Simulation summary

We ran PET-OMat-S (machine-learned potential) on Rh3NiGa2 (P-3m1, #164) and found that its frequency of the lowest Γ-point optical mode (negative values denote imaginary frequencies) is 112.0 cm-1. When Pd5AuAg2 (P2/m, #10) is calculated with GGA-PBEsol, the frequency of the lowest Γ-point optical mode (negative values denote imaginary frequencies) is 59.64 cm-1. When LaCuPb (P6_3mc, #186) (using the LaAgPb cell parameters) is calculated with PET-OMAD-S (machine-learned potential), the frequency of the lowest Γ-point optical mode (negative values denote imaginary frequencies) is 59.75 cm-1. When Li4SrSb2 (R-3m, #166) (+3% shear, axes [1-100] and [0001]) is calculated with HSE, the frequency of the lowest Γ-point optical mode (negative values denote imaginary frequencies) is 65.26 cm-1.